Simulation summary

## hexagonal BaSnGe3O9 (P-6c2)
DFT (r2SCAN) results
heat of formation: -2.1 eV per atom

## (101)-oriented orthorhombic Sc4CO surface (Imma)
DFT (r2SCAN) results
surface energy per unit area: 1.4 J/m2

## (11-2)-oriented triclinic Fe13Si2 surface (P-1)
DFT (r2SCAN) results
surface energy per unit area: 2.4 J/m2

## orthorhombic PbB2Se4 (Pmna)
hybrid DFT (HSE06) results
calculated minimum direct energy gap: 0.91 eV
ρ: 6.09 g/cm3
energy above the convex hull of competing phases: 231 meV atom⁻¹

## monoclinic LiYO2 (P21/c)
DFT (r2SCAN) results
heat of formation: -3.2 eV per atom

## LaLuO3 (Pnma)
DFT (r2SCAN) results
ρ: 8.21 g/cm3
energy above the convex hull of competing phases: -12 meV atom⁻¹
cohesive energy: 7.14 eV per atom

## trigonal Li2Ni3Zn4 (P-3m1)
DFT (r2SCAN) results
electrical resistivity at 300 K: 8 μΩ cm

## AgZnGaTe3 (Cm)
r2SCAN+rVV10 results
largest longitudinal-mode acousto-optic figure of merit: 95.54 10⁻¹⁵ s³/kg
maximum Brillouin figure of merit n⁷p²/(ρv): 431 10⁻⁹ m² s/kg
orientation-averaged dn/dp: -14.09 10⁻³ per GPa
max. stress optical coefficient (SOC): 44.9 per TPa

## Ni2CuB (Cmcm)
DFT (r2SCAN) results
rigidity modulus: 71 GPa
tensile modulus: 192 GPa

## orthorhombic Ba2Si5N8 (Pmn2_1)
DFT (r2SCAN) results
remark: without LO-TO splitting
ω_max(Γ): 1146 cm⁻¹

## monoclinic BiSbTe3 (P2/m)
r2SCAN's bands fitted to HSE06's (with spin-orbit coupling) results
HSE06+SOC band gap of the bands used: 0.12 eV

## PbAl2O4 (Ama2)
r2SCAN0 results
ε_inf: 3.23
frequency of the softest optical mode at the Brillouin-zone center: 55 cm⁻¹
highest phonon frequency at Γ with the non-analytical term correction: 978 cm⁻¹

## CaTb2S4 (Fd-3m)
DFT (r2SCAN) results
ρ: 4.23 g/cm3
energy above the convex hull of competing phases: 48 meV atom⁻¹

## orthorhombic Bi2GeO5 (Cmc2_1)
HSE06, with r2SCAN's spin-orbit correction results
calculated energy gap of the photodiode's absorbing layer: 3.50 eV

## RuMo2Se4 (P-1)
DFT (r2SCAN) results
volume: 22 Å³ per atom

## (170)-oriented orthorhombic TaVB3 surface (Cmcm)
DFT (r2SCAN) results
vacuum work function: 4.5 eV

## tetragonal Hf2Zn (I4/mmm)
phonons alone in r2SCAN, at 300 K results
electron MFP at room temperature from r²SCAN: 4.6 nm

## orthorhombic TiSn8GeO20 (Cmm2), temperature: 300, mass of: Ge, mass: 47.9
Boltzmann equation in r2SCAN, with Ge's mass set to 47.9 results
share of κ_lat due to interband phonon tunnelling at room temperature (r2SCAN, Boltzmann equation, mass substitution on one element): 4.72 %
four-phonon contribution to the total scattering rate of heat-carrying phonons at room temperature with one element's mass modified (BTE, r2SCAN): 5.2 %
mean free path Λ_50 at which the normalized cumulative κ_lat reaches 0.5 (r²SCAN BTE, one element's mass modified, T = 300 K): 64.9 nm
κ_ph,a (300 K, r2SCAN BTE, modified mass for one atomic species): 17.05 W/m·K
b-direction κ_ph at room temperature from the Peierls–Boltzmann equation at the r²SCAN level, with one element assigned a different atomic mass: 15.78 W/m·K
r²SCAN Boltzmann transport lattice thermal conductivity κ_lat along c at room temperature with an artificial mass for one element: 19.63 W/m·K

## trigonal Pd2InSe3 (P-3m1)
r2SCAN+rVV10 results
calculated bandgap energy: 0.0 eV

## Ga8SbAs7 (F-43m), (110) surface
DFT (r2SCAN) results
surface energy per unit area: 0.7 J/m2

## Zr2SnC MAX phase (P63/mmc)
the Boltzmann equation for a metal (on r2SCAN's electron-phonon coupling, with PBEsol's spin-orbit correction) results
conduction-electron mean free path at room temperature calculated with r2SCAN plus any correction for spin-orbit interaction: 8.8 nm
intrinsic (phonon-limited) resistivity ρ at room temperature: 17.93 μΩ cm
line resistivity at 8 nm linewidth and 300 K (square cross-section, r2SCAN with any spin-orbit coupling correction): 26.1 μΩ cm
τ_Drude (300 K, r2SCAN, SOC-corrected where applicable): 11.5 fs
r2SCAN electrical resistivity anisotropy ratio (max/min, including any SOC correction): 2.27
ρ_ph(300 K) along the best-conducting direction (r2SCAN, SOC-corrected where applicable): 14.59 μΩ cm

## defect chalcopyrite zinc selenogallate
DFT (r2SCAN) results
heat of formation: -0.8 eV per atom

## orthorhombic Y3Au4Zn2 (Imm2)
DFT (r2SCAN) results
heat of formation: -0.8 eV per atom

## tetragonal CuCd2AlS4 (I-4)
DFT (r2SCAN) results
ion-clamped dielectric constant (r²SCAN): 5.90

## orthorhombic Hf3BN2 (Immm)
the bands' velocities (r2SCAN, with PBEsol's spin-orbit correction) results
Drude plasma energy at the r2SCAN level, with any correction for the spin-orbit interaction: 5.26 eV

## orthorhombic Sr3Mg4Ge4 (Immm)
r2SCAN+rVV10 results
net magnetization: 0.0 μB per atom

## In4PbBi3 (I4/mcm), (110) surface
r2SCAN+rVV10 results
vacuum work function: 4.2 eV

## LaAuO2 (P63/mmc)
DFT (r2SCAN) results
volume: 19 Å³ per atom

## ottemannite ditin trisulfide, temperature: 600, carriers: electrons, doping: 19
DFT (r2SCAN) results
best-to-worst-axis S²σ ratio at 600 K from AMSET, at the electron concentration that maximizes the best-axis S²σ: 2.4
maximum n-type thermoelectric figure of merit at 600 K for an assumed κ_L: 0.69
deformation potential constant E_1 for electrons: 2.1 eV
clamped-ion permittivity ε_∞ used for AMSET transport calculations: 8.6

## (301)-oriented double perovskite strontium copper tellurate surface
DFT (r2SCAN) results
surface energy per unit area: 1.2 J/m2

## (01-2)-oriented triclinic HgC4F6 surface (P-1)
r2SCAN+rVV10 results
surface energy per unit area: 0.2 J/m2

## (20-21)-oriented hexagonal ZrMn6Sn6 surface (P6/mmm)
DFT (r2SCAN) results
surface energy per unit area: 1.0 J/m2